Calculated properties

cubic rubidium lithium scandium chloride Rb2LiScCl6 (space group No. 225) / DFT-HSE06 / theoretical least direct gap 5.35 eV
tetragonal zirconium tantalum nitride ZrTa3N2 (space group No. 99), NSP calculation / DFT-r2SCAN / energy of formation -1.0 eV/atom
RbCa2Tl (space group Fm-3m) / DFT-r2SCAN / energy of formation -0.1 eV/atom
rhombohedral K4(SO4)Te (space group No. 160) / r2SCAN+rVV10 / energy of formation -1.8 eV/atom
triclinic Li4Sb2S7 (space group No. 1) / a learned potential, which relaxed it where DFT didn't / volume, as a learned potential alone relaxes it 22.07 Å³ per atom / formation energy, as a learned potential alone relaxes it -0.816 eV per atom / energy above rivals, as a learned potential alone relaxes it 63 meV per atom
tetragonal AgCuB2S4 (space group No. 82) / DFT-PBE / volume 15 Å³/atom
scheelite LiLuF4 / DFT-HSE06 / volume 12 Å³/atom
tetragonal HfHO (space group No. 129) / DFT-r2SCAN / theoretical band gap 0.0 eV
triclinic (PCl3)(POCl3) (space group No. 2) / r2SCAN+rVV10 / theoretical band gap 4.0 eV
orthorhombic intermetallic Sm3Pt4Al4 (space group No. 71) / DFT-PBE / shear modulus 34.5 GPa / Young's modulus 94 GPa
cubic thorium protactinium oxide Th3PaO8 (space group No. 221) / DFT-r2SCAN (remark: the magnetic order is undecided) / net moment 0.1 μB/atom
CsCl-type CsI (space group No. 221) / DFT-HSE06 / net moment 0.0 μB/atom
orthorhombic potassium calcium antimonide KCaSb (space group No. 62), NSP calculation / DFT-r2SCAN / energy of formation -1.0 eV/atom
monoclinic KLiNd2Mo4O16 (space group No. 15) / r2SCAN+rVV10 / density 4.98 g/cm³ / energy above competing phases -13 meV/atom
monoclinic Sr2Ag(BO3)2 (space group No. 12) / DFT-r2SCAN / density 4.80 g/cm³ / energy above competing phases 13 meV/atom / cohesive energy 5.76 eV/atom
tetragonal yttrium protactinium oxide YPaO4 (space group No. 141) / DFT-HSE06 / theoretical band gap 4.5 eV